Simulation summary

HSE06 ΔSCF on r2SCAN geometries run on amorphous InGaZnO4 (cooled at 270 K/ps), In atom (neighbours O at 2.05, 2.06, 2.08 and 2.08 Å; nearest metal Zn at 3.00 Å; 2.4 Å from the defect) at an O vacancy (charge +2; the missing O was bonded to 1 In and 2 Zn; nearest metals Zn at 1.9 Å, Zn at 2.3 Å, In at 2.4 Å, Zn at 3.3 Å and In at 3.3 Å) (remark: not checked against measurements; a learned potential made the glass; without the cell's charged background, about 0.2 eV higher per unit of positive charge) finished: core-level In 3d binding-energy shift (relative to its element's mean in the defect-free film) = 0.88 eV